Simulation summary

1. ScTi₂N₃ [Immm, no. 71]: anisotropic Eliashberg theory in r2SCAN anisotropic Eliashberg Tc (r2SCAN) 4.7 K
2. V₄Ru₅Zn [P4/mmm, no. 123]: r²SCAN mean atomic volume 13.4 Å³ per atom
3. Cu₂TeS₂ [C2/m, no. 12]: r2SCAN+rVV10 mean atomic volume 18.0 Å³ per atom
4. Ca₅Cd₂ [Ibam, no. 72]: r²SCAN magnetic moment per atom 0.00 μB/atom